Simulation summary

At the PBEsol level, Li6Cl5Br (space group P2/m) shows a cell length a of 6.278 Å, a lattice parameter b of 3.624 Å and a lattice parameter c of 8.870 Å. According to PBEsol, a neutral Al vacancy in wurtzite AlAs (space group P63mc) (36-atom cell, As-rich) (remark: doubtful) has an E_f of 3.1 eV. At the PBE level, the (100) surface of LaPdGa3 (space group I-4m2) (8.5 Å film) (remark: doubtful: it includes the strain energy of another functional's geometry) shows a surface energy per unit area of 1.0 J m⁻². At the PBEsol level, a Cu-on-Fe substitution (Cu_Fe) in iron triantimonide skutterudite (1/8 substitution) shows a max. atomic spin moment ms of 0.874 Bohr magnetons. According to PBEsol, the t-platinum dibismuthide (10-10) surface (17.3 Å slab) has a density of states within about 0.2 eV of the Fermi energy of 0.540 states/eV per atom. According to PBE, a neutral vacant C site (Va_C) in Nb4BCP2 (space group P-3m1) (32 atoms/cell) has a density of states within about 0.4 eV of the Fermi energy of 0.341 states/eV per atom. At the PBEsol level, thallium gold phosphide (TlAuP2) (space group R3m) shows a ΔHf of 0.3 eV per atom. At the revPBE level, Ga6P3Sb2As (space group C2) shows an electron effective mass m* of 0.04 m_e. At the PBE level, a (11-20) slab of platinum cobalt oxide (PtCoO2) (space group R-3m) (5.6 Å slab) (remark: doubtful: it includes the strain energy of another functional's geometry) shows a surface energy per unit area of 1.6 J m⁻². According to PET-MAD-S 1.6 (machine-learned potential), a (11-20) slab of lead cadmium sulfide (PbCdS2) (space group R-3m) (6.0 Å slab) has a surface energy per unit area of 0.6 J m⁻². According to PBEsol, RuRh (space group C2) has a cell length a of 8.076 Å, a lattice parameter b of 4.662 Å, a lattice parameter c of 5.043 Å, a mass per unit volume of 12.63 g/cc, an average nearest-neighbour interatomic distance of 2.634 Å and a conventional unit cell angle β of 122.1 °. According to PBEsol, a neutral N vacancy (next to 2 Hf and 4 Ti) in HfTiN (space group Cmmm) (24-atom cell, from the pure elements) has an E_f of 4.5 eV. Experimentally, AlN (wurtzite, P63mc) has a bulk modulus of 202 GPa. At the MACE-MPA-0 (machine-learned potential) level, aluminum nitride (AlN) (space group F-43m) shows a bulk modulus B0 of 206 GPa. According to PBEsol, a sheet of WReS4 (space group Cm) (2 layers) has a WF of 4.2 eV. At the rSCAN level, neutral H in an interstitial position (H_i) in willemite-II silicon nitride (supercell of 28 atoms, under silicon-rich conditions) (remark: doubtful: it includes the strain energy of another functional's geometry) shows an E_f of 3.6 eV. According to r2SCAN, a Fe-on-Zn substitution (Fe_Zn) (site 1 of 3) in zinc orthotellurate (Zn3TeO6) (space group R3) (8.33% Fe substitution) (remark: doubtful) has a theoretical largest gap near EF of 1.031 eV.